{"compound": "amorphous In-Ga-Zn oxide (In:Ga:Zn = 1:4:1)", "system": "O atom (bonded to 1 In and 2 Ga at 1.83 to 2.44 Å), defect-free, quenched sample 4", "method": "r2SCAN with semicore states", "remark": "such values missed their lab check; a learned potential made the glass", "quadrupole coupling C_Q of ¹⁷O [MHz]": 5.88}
{"compound": "Al(CH3)3 adsorbed on (110)-oriented, Al/Ir-terminated IrAl after prior adsorption of 7.8 CH3 per nm²", "system": "simulation cell of 1.02 nm² in the surface plane", "method": "optB88-vdW//rev-vdW-DF2", "remark": "a rough estimate, and no saddle; the path's top lies elsewhere", "energy to press the molecule through the layer, relative to the gas [eV]": 1.81}
{"compound": "bixbyite In2O3", "system": "Re incorporated on the In sublattice, 6-fold O-coordinated In site, mean distance 2.19 Å, total magnetic moment 1 μB for q = +3 and 2 μB for q = +2", "method": "r²SCAN", "remark": "this method missed its lab check", "transition level above valence band (+3/+2) [eV]": 0.97, "transition level below conduction band (+3/+2) [eV]": 0.70}
{"compound": "Si(100)-(2×1):Cl with one Cl on each dimer atom", "system": "etch step F(g) → F (on the site's own Si), with the surface's Si-Si (the named bond) parted (the first reaction of F• near the Si-Si back bond of (*Si)2SiCl2; once the site has reacted with 1 Cl2), lateral cell area of 1.18 nm²", "method": "RPBE//r2SCAN+rVV10", "remark": "not checked against measurements; includes the strain of a crowded layer", "adsorption energy before reaction (negative if bound) [eV]": -0.62}
{"compound": "non-crystalline MgAl2O4", "system": "one Ar atom", "method": "transition-state theory on PBE0-D3(BJ) on r2SCAN+rVV10 geometries", "remark": "not checked against measurements; a learned potential made the glass; uncertain by an order of magnitude or more; a real film may be far more permeable; in some cells a lower path may be missing", "log10 of the permeability in mol/(m s Pa) (dilute gas, 25 °C, median over 5 cells)": -89.2, "log10 of the permeability in mol/(m s Pa) (dilute gas, 200 °C, median over 5 cells)": -61.4, "log10 of the permeability in mol/(m s Pa) (dilute gas, 400 °C, median over 5 cells)": -47.3}
{"compound": "non-crystalline SnO2", "system": "one Ar atom, most stable location in one simulation box, center-to-nearest-atom distance in undisturbed glass: 1.93 Å, shortest contact: Ar···O 2.56 Å", "method": "rev-vdW-DF2 on r2SCAN+rVV10 geometries", "remark": "not checked against measurements; a learned potential made the glass", "solution energy (from the free gas, negative if bound) [eV]": 2.30}
{"compound": "zinc-blende GaAs", "space_group": "F-43m", "system": "Zr on Ga's site, charge 0, spin 1/2, about D2 symmetry, nucleus: As with 4 Ga at 2.44 to 2.45 Å, 6.22 Å from the atom with the most spin, mean of 4 alike", "method": "PBEsol on HSE06 geometries", "quadrupole coupling eQVzz/h of ⁷⁵As [MHz]": -5.10, "net spin on the atom (in its Voronoi cell) [electrons]": 0.005}
{"compound": "surface step CoH(PF3)4* + H* → Co(PF3)4* + H2* on the Co/Si-terminated CoSi(100) surface at a preadsorbed H coverage of 10.2 nm⁻²", "system": "simulation cell of 1.56 nm² in the surface plane", "method": "rev-vdW-DF2", "Co-H distance in the transition state (breaking bond) [Å]": 2.38, "H-H distance in the transition state (forming bond) [Å]": 0.92, "magnitude of the transition state's imaginary frequency (rigid slab) [cm-1]": 41, "net Bader charge on the adsorbate in the transition state [e]": -0.60, "zero-point correction to the forward barrier [eV]": -0.05}
{"compound": "non-crystalline MgSiO3", "system": "one He atom, lowest-energy interstitial site of one cell, centre 2.37 Å from the nearest pristine host atom, shortest contact with the host He···O 2.48 Å, static configuration", "method": "r2SCAN+rVV10", "remark": "a learned potential made the glass", "Bader charge of He [e]": -0.02, "largest displacement of an atom of the glass [Å]": 0.11, "strain energy of the glass [eV]": 0.02}
{"compound": "Al2SbAs", "space_group": "P-4m2", "system": "K on Al's site, an ordered alloy", "method": "r2SCAN+rVV10", "remark": "the spin is unsure", "local moment on the K atom (charge -1, in its PAW sphere) [μB]": 0.01}
{"compound": "CHCCCHCHO adsorbed on Rh(100)", "method": "optB88-vdW//rev-vdW-DF2", "remark": "the same calculation in rev-vdW-DF2 missed its lab check", "formation energy (against CH4(g), H2O(g) and H2(g)) [eV]": 5.24}
{"compound": "Janus MoSSe homobilayer with atomic sequence Se-Mo-S-S-Mo-Se and stacking sequence AbA BcB from bottom to top", "system": "biaxially strained by +4%, stacking written from the bottom layer up, anion sites capitalized", "method": "optB86b-vdW", "remark": "not checked against measurements", "electrostatic potential step (vacuum above minus below) [mV]": -81.5, "interlayer shear mode of rigid layers [cm-1]": 20.5, "interlayer breathing mode of rigid layers [cm-1]": 34.4, "splitting of the top two valence bands at K [meV]": 85, "mean electrostatic potential at the upper layer's atoms minus the lower's [mV]": -80.6}
{"compound": "hexagonal GaN", "system": "Ge incorporated on the Ga sublattice neighboring P incorporated on the N sublattice, charge +1, Cs symmetry, atom: the defect's P, with 1 Ge and 3 Ga as neighbours", "method": "r²SCAN", "on-site force constant (stiffest axis, with all other atoms held) [eV/Å²]": 23.8, "on-site force constant (middle axis, with all other atoms held) [eV/Å²]": 21.7, "on-site force constant (softest axis, with all other atoms held) [eV/Å²]": 20.9}
{"compound": "NH2 adsorbed on Ir(111) precovered with 9.7 O per nm²", "system": "1.03 nm² cell", "method": "rev-vdW-DF2", "remark": "the layer rearranges into a higher form than its reference, and a lower one may exist; the search may have missed a lower arrangement of the layer", "net Bader charge on the adsorbate [e]": -0.14, "work function change on adsorption [eV]": -0.55, "highest harmonic wavenumber of the adsorbate [cm-1]": 3430}
{"compound": "silicon substituting for gallium near the interface of amorphous Al2O3 on amorphous InGaZnO4", "system": "at a depth of 0.3 Å in amorphous InGaZnO4 from interface 2, 5-fold coordinated by O", "method": "r²SCAN", "remark": "one site in one model; a metastable level in HSE06; the glass itself may hold the carrier; not converged with the cell's size; the same calculation in HSE06 missed its lab check", "transition level above valence band of amorphous InGaZnO4 (+2/+1) [eV]": 0.10}
{"compound": "rock salt MgO", "system": "B incorporated on the Mg sublattice neighboring N incorporated on the O sublattice, charge 0, atom: Mg with 5 O at 2.02 to 2.17 Å, 1 N at 2.12 Å and 1 B at 2.35 Å, 2.1 Å from the defect", "method": "r²SCAN", "Bader charge of Mg (ground state) [e]": 1.65, "change in the Bader charge of Mg (from the perfect crystal) [e]": -0.02}
{"compound": "dissociation of adsorbed C2H6 into adsorbed C2H5 and H on the Al/Ru-terminated RuAl(110) surface", "method": "optB88-vdW//rev-vdW-DF2", "remark": "not checked against measurements", "reaction energy (each species adsorbed separately) [eV]": 0.00}
{"compound": "In-O bond breaking by HCl(aq) in In2O3 modeled as an InF2(H2O)-OIn(OH)2(H2O) cluster", "system": "3 additional explicit water molecules, 1 M preassociated etchant, incoming ligand binds to the metal first", "method": "LC-ωPBE-D3(BJ)/SMD//B3LYP-D4", "remark": "this method missed its lab check; the metal has fewer neighbors than in many solids, so may react far more easily than its film; the metal may hold too few waters; ωB97M-V's barriers on metals are below measured ones; forms with a further bridge, which can be much lower, were left out", "Gibbs energy barrier at 25 °C (largest rise from the reactants or any minimum reached first) [kJ/mol]": 35.7, "log10 of the Eyring rate per bond in s⁻¹ (25 °C, 1 mol/L of preassociated etchant)": 6.5}
{"compound": "extra O atom at an interstitial site near the amorphous HfO2/amorphous In3GaZn2O8 interface", "system": "1.0 Å into the amorphous HfO2 from interface 1, bonded to 2 Hf + 1 O + 1 Zn at charge +2, bonded to 1 Hf + 1 In + 1 Zn at charge -2, Fermi level at the VBM of amorphous In3GaZn2O8, against O2 molecules", "method": "r²SCAN", "remark": "one site in one model; includes a wider rearrangement of the stack; the defect moves or rebonds away from this site; not converged with the cell's size; not checked against measurements", "formation energy (charge +2) [eV]": 1.03}
{"compound": "gas-phase formation of SiH3Cl and SiH3CH3 from SiH2ClCH3 and SiH4 via ligand exchange", "method": "ωB97X-D3(BJ)", "reaction entropy at 298 K and 1 bar [J/(mol K)]": 3.7, "zero-point contribution to the reaction enthalpy [kJ/mol]": 1.8}
{"compound": "GaN (P63mc) with B on 6.25% of the Ga sites (2.7×10²¹ cm⁻³)", "system": "periodic array of neutral dopants, at the undoped r2SCAN lattice, no spin-orbit coupling", "method": "r²SCAN", "remark": "not checked against measurements", "shift of the valence band edge on doping (aligned at the host's cores) [eV]": 0.038, "spectral weight kept by the valence band edge [%]": 94, "share of the valence band edge on B [%]": 0.1, "shift of the conduction band edge on doping (aligned at the host's cores) [eV]": -0.104, "spectral weight kept by the conduction band edge [%]": 95, "share of the conduction band edge on B [%]": 3.3}
{"compound": "As dangling bond with two Ga and one Al back bonds near the interface between Al2O3 and As-terminated GaAs(001)", "system": "1.0 Å into the GaAs from interface 2, the lower As-terminated (001) face of GaAs against Al2O3, total charge 0, reaction: As• + NH3 → As-NH2 + H", "method": "HSE", "remark": "one path at one site in one model; the released atom ends up bonded, not free; not checked against measurements", "forward barrier [eV]": 1.43, "reverse barrier [eV]": 1.52, "reaction energy (final less initial state) [eV]": -0.09}
{"compound": "antiferrodistortive SrTiO3", "system": "Rh incorporated on the Ti sublattice, charge 0, spin 1/2, about C1 symmetry, nucleus: O with 1 Rh at 1.94 Å, 1 Ti at 2.01 Å and 2 Sr at 2.64 to 2.66 Å, 1.94 Å from the atom with the most spin", "method": "r2SCAN on HSE06 geometries", "remark": "some of the distortion may be the host's own; in a test radical the isotropic part was over 25% off the all-electron value", "isotropic ¹⁷O hyperfine coupling a [MHz]": -11.4, "axial ¹⁷O hyperfine coupling b (A∥ = a + 2b) [MHz]": -15.4}
{"compound": "alpha-quartz SiO2", "space_group": "#154", "system": "Hf incorporated on the Si sublattice neighboring a Na interstitial, charge 0, spin 1/2, about C1 symmetry, nucleus: Si with 4 O at 1.58 to 1.64 Å, 3.52 Å from the atom with the most spin", "method": "PBEsol on HSE06 geometries", "remark": "this charge is never the stable one", "net spin on the atom (in its Voronoi cell) [electrons]": 0.006}
{"compound": "MgZnSe2", "space_group": "#115", "system": "P incorporated on the Zn sublattice, atomically ordered alloy", "method": "G₀W₀@r2SCAN + r2SCAN+rVV10 relaxation energies", "remark": "the host's gap may be too narrow; not converged with the cell's size; not checked against measurements", "transition level above valence band (+1/0) [eV]": 2.08, "transition level above valence band (0/-1) [eV]": 2.65}
{"compound": "zircon-type ZrSiO4", "system": "Al incorporated on the Si sublattice neighboring F incorporated on the O sublattice, charge -1, spin 1/2, about Cs symmetry, nucleus: Si with 4 O at 1.61 to 1.63 Å, 3.67 Å from the atom with the most spin, mean of 2 alike", "method": "DD-PBE0 on HSE06 geometries", "net spin on the atom (in its Voronoi cell) [electrons]": 0.005}
{"compound": "β-Si3N4(0001) surface with 6.0 NH2/nm² and 6.0 NH/nm²", "system": "reaction N-H* + SnCl4 → N-SnCl3* + HCl (first ligand exchange), periodic cell with a 1.50 nm² cross section", "method": "r2SCAN+rVV10", "remark": "this method missed its lab check on barriers", "activation barrier (from the adsorbed state) [eV]": 1.29, "transition-state energy (relative to the separated reactants) [eV]": 0.11, "reverse barrier (from the adsorbed products) [eV]": 0.04, "overall barrier (largest rise from any state to a later one, desorption included) [eV]": 1.36}
{"compound": "4H-SiC", "space_group": "#186", "system": "interstitial C neighboring an O interstitial, M_tot = 1 μ_B at q = -1, M_tot = 0 μ_B at q = -2", "method": "r²SCAN", "remark": "this method missed its lab check", "transition level above valence band (-1/-2) [eV]": 2.57, "transition level below conduction band (-1/-2) [eV]": 0.04}
{"compound": "Al(111) (clean surface)", "system": "N atom (bonded to 2 C and Zr; one of 2 alike) of intact adsorbed Zr(NMe2)4, adsorption density 0.91 nm⁻²", "method": "r2SCAN on r2SCAN+rVV10 geometries", "remark": "the hole is probably overscreened in this small cell; a charge-transfer final state, so the main line may lie higher", "Bader charge of N (with the core hole, counting its charge) [e]": -1.19, "adsorbate's gain of Bader electrons with the core hole (which overstates the charge transfer)": 0.72}
{"compound": "bare, unpassivated (-111) surface of the monoclinic polymorph of HfO2", "system": "surface Hf atom (bonded to 6 O, and to N of the adsorbate; 1.3 Å below the adsorbate-free surface's top heavy atom; one of 3 alike) beside the adsorbed product of the step ZrCp(NMe2)3 → Zr(C5H5)(NMe2)2* + NMe2*, adsorption density 0.76 nm⁻²", "method": "HSE06 ΔSCF on r2SCAN+rVV10 geometries", "remark": "its lab check passed, but had no case like this; the product may have lower forms; less sure for a transition metal in a compound", "core-level Hf 4f7/2 binding-energy shift (relative to the substrate's own line) [eV]": 0.00}
{"compound": "decomposition of Ni(CH2CHCH2)2* to Ni(CH2CHCH2)* + CH2CHCH2* on CH3-covered Al/Ni-terminated NiAl(110) at 6.4 CH3/nm²", "system": "simulation cell of 0.94 nm² in the surface plane", "method": "r2SCAN+rVV10//rev-vdW-DF2", "remark": "the same calculation in rev-vdW-DF2 missed its lab check on clean surfaces' barriers; the barrier may be far too high, as the path may not begin at the reactant's lowest pose; the layer rearranges into a higher form than its reference, and a lower one may exist", "activation barrier from the adsorbed reactant [eV]": 1.12, "energy of the transition state relative to the gas-phase reactant [eV]": 0.51}
{"compound": "Mg substituting for the Ga of a Ga dangling bond with three N back-bonds near the interface of Si3N4 on the polar faces of Al0.25Ga0.75N", "system": "0.6 Å from interface 1 on the Al0.25Ga0.75N side, metal-face Al0.25Ga0.75N(0001) in contact with Si3N4", "method": "HSE", "remark": "one site in one model; the defect moves or rebonds away from this site", "net spin moment (charge state -2) [μB]": 0.00, "length of the Mg atom's shortest bond, to N (charge state -2) [Å]": 2.049, "intrinsic atomic orbital (IAO) charge of the Mg atom (charge state -2) [e]": 1.56}